According to r2SCAN, BaSbO2Cl (space group Cmcm, No. 63) has a lattice thermal conductivity along a at 300 K by the Boltzmann equation in r2SCAN of 3.02 W/(m K), a lattice thermal conductivity along b at 300 K by the Boltzmann equation in r2SCAN of 1.80 W/(m K), a lattice thermal conductivity along c at 300 K by the Boltzmann equation in r2SCAN of 7.31 W/(m K), a free path beyond which half of the heat is carried at 300 K by the Boltzmann equation in r2SCAN of 17.5 nm, a mean lattice thermal conductivity with one isotope of each element at 300 K by the Boltzmann equation in r2SCAN of 4.06 W/(m K) and a share of the heat-carrying phonons' scattering that is by four-phonon collisions at 300 K by the Boltzmann equation in r2SCAN of 7.6 %.
According to r2SCAN+rVV10, Sc3Zn2Al (space group Cmmm, No. 65) has a magnetic moment of 0.00 μB/atom.
According to r2SCAN, Ba2Ru3O10 (space group C2/m, No. 12) has a volume of 13.0 Å³/atom.
At the Ziman's formula (on r2SCAN's electron-phonon coupling, with PBEsol's spin-orbit correction) level, ThMg16Al12 (space group I-43m, No. 217) shows a rise of the phonon-limited resistivity with temperature at 300 K in r2SCAN, with any correction for spin-orbit coupling of 0.375 % per K.
According to r2SCAN, a (10-11) slab of Ni3PtGa4 (space group R3, No. 146) (non-spin-polarized) has a surface energy of 1.43 J/m2.
At the r2SCAN level, a (001) slab of TlAg(SeO4)2 (space group C2/m, No. 12) (remark: perhaps lowered by a distortion) shows a surface energy of 0.32 J/m2.
At the r2SCAN+rVV10 level, RbTlTiO3 (space group Pnma, No. 62) shows a shear modulus of 16 GPa and a Young's modulus of 40 GPa.
At the r2SCAN+rVV10 level, the (331) surface of In7GaP8 (space group F-43m) (remark: may be polar) shows a surface energy of 1.04 J/m2.